Compound; System; Functional; B–C separation for the bond that undergoes scission in the reaction [Å]; Mayer bond index of the B-C bond that the reaction cleaves; r_B–Ge (bond formed during the reaction) [Å]; Mayer bond order (MBO) of the B–Ge bond created during the reaction; r_Ge–C (bond formed during the reaction) [Å]; Mayer bond order (MBO) of the Ge–C bond created during the reaction
transition state for the insertion reaction B(CH3)3 + GeH2 → CH3B(CH3)GeH2CH3 in the gas phase; singlet path, step 2 of 2; ωB97X-D3(BJ); 1.74; 0.82; 2.03; 0.84; 2.28; 0.41